## α-mercurous molybdate (C2/c), 2D sheet, 2 layers
r2SCAN+rVV10 results
ionisation energy: 7.08 eV

## Pd6InPb (P4/mmm)
DFT-LDA results
theoretical band-gap energy: 0.00 eV